Calculated properties

gaseous WO2(OtBu)2 (name: bis(tert-butoxo)dioxotungsten) was studied in binary-encounter-Bethe (BEB) theory on G0W0 levels//ωB97X-D3(BJ) (remark: not checked against measurements), where its total electron-impact ionization cross section at 100 eV equals 32.9 Å², its total electron-impact ionization cross section at 200 eV equals 26.8 Å², its total electron-impact ionization cross section at 500 eV equals 16.1 Å² and its total electron-impact ionization cross section at 1000 eV equals 9.85 Å². Within binary-encounter-Bethe (BEB) theory on G0W0 levels//ωB97X-D3(BJ), gaseous AlMeBr2 (name: dibromo(methyl)aluminium) (remark: not checked against measurements) is found to have a total electron-impact ionization cross section at 100 eV of 13.5 Å², a total electron-impact ionization cross section at 200 eV of 10.1 Å², a total electron-impact ionization cross section at 500 eV of 5.61 Å² and a total electron-impact ionization cross section at 1000 eV of 3.33 Å². Within binary-encounter-Bethe (BEB) theory on G0W0 levels//ωB97X-D3(BJ), gaseous HfCl4(C2H4) (name: tetrachloro(ethylene)hafnium) (remark: not checked against measurements) is found to have a total electron-impact ionization cross section at 100 eV of 22.0 Å², a total electron-impact ionization cross section at 200 eV of 17.0 Å², a total electron-impact ionization cross section at 500 eV of 9.80 Å² and a total electron-impact ionization cross section at 1000 eV of 5.89 Å². Within binary-encounter-Bethe (BEB) theory on G0W0 levels//ωB97X-D3(BJ), gaseous TaCl4(dmae) (name: tetrachloro(2-dimethylaminoethoxo)tantalum) (remark: not checked against measurements) is found to have a total electron-impact ionization cross section at 100 eV of 32.4 Å², a total electron-impact ionization cross section at 200 eV of 25.5 Å², a total electron-impact ionization cross section at 500 eV of 14.9 Å² and a total electron-impact ionization cross section at 1000 eV of 8.98 Å². gaseous ZrCl4(NH3) (name: amminetetrachlorozirconium) was studied in binary-encounter-Bethe (BEB) theory on G0W0 levels//ωB97X-D3(BJ) (remark: not checked against measurements), where its total electron-impact ionization cross section at 100 eV equals 20.4 Å², its total electron-impact ionization cross section at 200 eV equals 15.8 Å², its total electron-impact ionization cross section at 500 eV equals 9.08 Å² and its total electron-impact ionization cross section at 1000 eV equals 5.46 Å². Within binary-encounter-Bethe (BEB) theory on G0W0 levels//ωB97X-D3(BJ), gaseous PF2Br (name: bromodifluorophosphine) (remark: not checked against measurements) is found to have a total electron-impact ionization cross section at 100 eV of 8.84 Å², a total electron-impact ionization cross section at 200 eV of 7.28 Å², a total electron-impact ionization cross section at 500 eV of 4.43 Å² and a total electron-impact ionization cross section at 1000 eV of 2.72 Å². Within binary-encounter-Bethe (BEB) theory on G0W0 levels//ωB97X-D3(BJ), gaseous BrF (name: bromine monofluoride) (remark: not checked against measurements) is found to have a total electron-impact ionization cross section at 100 eV of 4.89 Å², a total electron-impact ionization cross section at 200 eV of 4.04 Å², a total electron-impact ionization cross section at 500 eV of 2.46 Å² and a total electron-impact ionization cross section at 1000 eV of 1.51 Å².